{"formula": "CaHgP", "sg": "P-62m, hexagonal", "xc": "DFT (PBEsol)", "density of states within about 0.2 eV of the Fermi energy [states/eV per atom]": 0.382}
{"formula": "HfTiGe2", "sg": "P21/m", "case": "on the lattice of HfTiSi2", "xc": "DFT (PBE)", "density of states within about 0.2 eV of the Fermi energy [states/eV per atom]": 0.249}
{"formula": "Cu3Si", "sg": "Fm-3m", "xc": "DFT (PBE)", "density of states within about 0.2 eV of the Fermi energy [states/eV per atom]": 0.233, "⟨v_F⟩ [10⁵ m/s]": 10.60}
{"formula": "PbSiGe2", "sg": "R3m, rhombohedral", "case": "uniaxially strained by +0.8% along [0001]", "xc": "DFT (PBE)", "density of states within about 0.2 eV of the Fermi energy [states/eV per atom]": 0.157, "⟨v_F⟩ [10⁵ m/s]": 6.187, "strain energy E_s [meV per atom]": 0.480, "σ_uniaxial (tensile > 0) [GPa]": 0.682}
{"formula": "Nb4WCN4", "sg": "P3m1", "xc": "r2SCAN meta-GGA", "density of states within about 0.2 eV of the Fermi energy [states/eV per atom]": 0.207}
{"formula": "B3AlN2As2", "sg": "P3m1, trigonal", "xc": "DFT-LDA", "density of states within about 0.2 eV of the Fermi energy [states/eV per atom]": 0.029}
{"formula": "SnHg2SeTe2", "sg": "P-3m1, trigonal", "xc": "TPSS", "density of states within about 0.2 eV of the Fermi energy [states/eV per atom]": 0.285}
{"formula": "TaW2N3", "sg": "R32, rhombohedral", "case": "lattice fixed to that of TaNb2N3", "xc": "DFT (PBEsol)", "density of states within about 0.2 eV of the Fermi energy [states/eV per atom]": 0.472}
{"formula": "zinc blende niobium nitride", "xc": "RPBE", "density of states within about 0.2 eV of the Fermi energy [states/eV per atom]": 0.731, "⟨v_F⟩ [10⁵ m/s]": 3.559, "energy difference ΔE with respect to the wurtzite phase [meV per atom]": 37.93}
{"formula": "AuInSeTe", "sg": "R3m, rhombohedral", "case": "uniaxially strained by +2.4% along [0001]", "xc": "DFT (PBE)", "density of states within about 0.2 eV of the Fermi energy [states/eV per atom]": 0.210, "⟨v_F⟩ [10⁵ m/s]": 4.282}
{"formula": "Ti3Nb2C2N3", "sg": "Imm2, orthorhombic", "case": "-2.25% biaxial (001) strain at constant perpendicular cell length", "xc": "DFT-LDA", "density of states within about 0.2 eV of the Fermi energy [states/eV per atom]": 0.390}
{"formula": "Ni3In3Sn2", "sg": "Pm, monoclinic", "xc": "SCAN", "density of states within about 0.2 eV of the Fermi energy [states/eV per atom]": 0.412}
{"formula": "ZrPdSe4", "sg": "P2/m, monoclinic", "case": "uniaxially strained by +2.4% along [001], zero transverse strain", "xc": "rev-vdW-DF2", "density of states within about 0.2 eV of the Fermi energy [states/eV per atom]": 0.292, "strain energy E_s [meV per atom]": 2.411, "σ_uniaxial (tensile > 0) [GPa]": 1.561}
{"formula": "MoGe", "sg": "P213, cubic", "xc": "TPSS", "density of states within about 0.2 eV of the Fermi energy [states/eV per atom]": 0.743}
{"formula": "InNbCSn", "sg": "P3m1, trigonal", "case": "at 0.5 GPa", "xc": "r2SCAN+rVV10", "density of states within about 0.2 eV of the Fermi energy [states/eV per atom]": 0.428, "⟨v_F⟩ [10⁵ m/s]": 3.797}
{"formula": "MnFeCo6", "sg": "P4/mmm", "case": "-1.6% uniaxial strain along [110]", "xc": "DFT-LDA", "density of states within about 0.2 eV of the Fermi energy [states/eV per atom]": 1.547, "degree of spin polarisation around E_F [%]": 25.42, "largest single-site spin moment (m_max) [Bohr magnetons]": 1.928, "strain energy E_s [meV per atom]": 3.823, "σ_uniaxial (tensile > 0) [GPa]": -7.986}
{"formula": "L10 NiFe", "sg": "P4/mmm, tetragonal", "case": "uniaxially strained by +1.5% along [001], zero transverse strain", "xc": "DFT (PBEsol)", "density of states within about 0.2 eV of the Fermi energy [states/eV per atom]": 0.654, "⟨v_F⟩ [10⁵ m/s]": 4.603, "degree of spin polarisation around E_F [%]": -44.19, "largest single-site spin moment (m_max) [Bohr magnetons]": 2.694, "measured": "unstrained Fe0.5Ni0.5 (alloy, Fm-3m): ordered moment 2.54 μB (single crystal, for Fe, 300 K, disordered, neutron scattering)"}
{"formula": "Os", "sg": "P63/mmc", "case": "at 5 GPa", "xc": "DFT (PBEsol)", "density of states within about 0.2 eV of the Fermi energy [states/eV per atom]": 0.572, "⟨v_F⟩ [10⁵ m/s]": 8.173}
{"formula": "Ir4SiGe3", "sg": "Cm, monoclinic", "xc": "PBE+rVV10L", "density of states within about 0.2 eV of the Fermi energy [states/eV per atom]": 0.284}
{"formula": "PdCoOS", "sg": "R3m", "case": "-2.4% uniaxial strain along [0001]", "xc": "DFT (PBEsol)", "remark": "doubtful", "density of states within about 0.2 eV of the Fermi energy [states/eV per atom]": 0.330}
{"formula": "Mn2PtNi5", "sg": "Pmmm, orthorhombic", "case": "lattice fixed to that of Mn2CoNi5", "xc": "DFT (PBE)", "density of states within about 0.2 eV of the Fermi energy [states/eV per atom]": 1.036, "degree of spin polarisation around E_F [%]": 16.09, "largest single-site spin moment (m_max) [Bohr magnetons]": 2.952}
{"formula": "Cd2AsI", "sg": "P-6m2, hexagonal", "case": "at 0.5 GPa", "xc": "revPBE", "density of states within about 0.2 eV of the Fermi energy [states/eV per atom]": 0.219, "⟨v_F⟩ [10⁵ m/s]": 4.813}
{"formula": "SnGe", "sg": "I-4m2, tetragonal", "xc": "DFT (PBEsol)", "density of states within about 0.2 eV of the Fermi energy [states/eV per atom]": 0.456, "⟨v_F⟩ [10⁵ m/s]": 12.19}
{"formula": "CrReS6", "sg": "P4/m, tetragonal", "case": "at 10 GPa", "xc": "DFT (PBE)", "density of states within about 0.2 eV of the Fermi energy [states/eV per atom]": 0.416}